formula, symmetry, system, theory, remark, calculated VBM–CBM gap [eV]
monoclinic ordered Sb2AsTe0.5S1.5, "Cm, no. 8", -, HSE06+D3(BJ), -, 0.57
orthorhombic Cu3Au5In, "Imm2, no. 44", -, DFT (LDA), -, 0.00
orthorhombic BaBi5(100) slab, "Immm, no. 71", 10.1 Å film, r2SCAN+SOC, -, 0.00
YSc4AlN6, C2/m, -, DFT-HSE06, doubtful: the cell's symmetry or starting geometry may have kept it from a lower structure, 1.26